First-principles data

| Formula | Functional | Remark | Energy of the broken-symmetry quartet relative to the sextet [kJ/mol] |
|---|---|---|---|
| gaseous FeF | PBE0-D3(BJ) | a ground state's spin is unsure | 32.6 |